Calculated properties

Ga4B4As6BiSb [Pm]
functional: MGGAC
m_e*: 0.17 m_0

Fe3Ir2Ni5 intermetallic [P3m1]
functional: DFT-r2SCAN
magnetic moment per atom: 1.27 μB per atom